Simulation summary

[HSE06] As2Ni5 (space group C2/c): electronic density of states near the Fermi level (within about 0.4 eV) = 0.375 states/eV per atom
[r2SCAN+SOC] BiCs2F6 (10-10) (space group P-3m1), film thickness 16.8 Å (remark: doubtful: it includes the strain energy of another functional's geometry): specific surface energy = 0.2 J m⁻²
[MACE-MPA-0 (machine-learned potential)] AuIrLa2Rh (space group Pm): shear modulus (VRH average) = 24.61 GPa, VRH Young's modulus = 67.26 GPa, enthalpy of mixing ΔH_mix from the Cmmm end members La2Rh2Au and La2Ir2Au = 1.534 meV per atom, νH = 0.367, aggregate compressional wave velocity VP = 3.290 km s⁻¹, transverse sound velocity vt of the polycrystalline aggregate = 1.509 km s⁻¹
[PBEsol] FeCo2Ga (space group Fm-3m), Pb substituting for Ga, 1 in 8: electronic density of states near the Fermi level (within about 0.4 eV) = 0.561 states/eV per atom, near-EF spin polarization = -24.74 %, M_tot per cell = 40.84 Bohr magnetons, largest atomic spin magnetic moment = 2.811 Bohr magnetons
[r2SCAN] Co2CuNb (110) (space group Fm-3m), film thickness 6.1 Å: electronic density of states near the Fermi level (within about 0.2 eV) = 0.929 states/eV per atom
[r2SCAN] AlAs5Ga7P3 (space group Cm), sulfur at the phosphorus position (site 3 of 3), 1 in every 6 substituted (remark: doubtful): substitutional energy = 0.6 eV
[r2SCAN] Fe4S4V (space group I4/m): electronic density of states near the Fermi level (within about 0.4 eV) = 0.709 states/eV per atom, near-EF spin polarization = -14.04 %, largest atomic spin magnetic moment = 2.442 Bohr magnetons
[LDA] CaMg3 (10-10) (space group P6_3/mmc), film thickness 11.7 Å: electron work function = 3.1 eV
[PBEsol] Ca2SiTe4 (space group Cmmm): K0 = 31 GPa
[r2SCAN] Si11C3 (space group Cm), As substituting for Si (site 7 of 11), 1 in 33: electronic density of states near the Fermi level (within about 0.4 eV) = 0.138 states/eV per atom
[LDA] Br3Sc (space group R-3), two-dimensional crystal, 2-layer: valence band maximum below the vacuum level = 7.5 eV
[LDA] Ga4NiPd3 (space group R3): electronic density of states near the Fermi level (within about 0.4 eV) = 0.322 states/eV per atom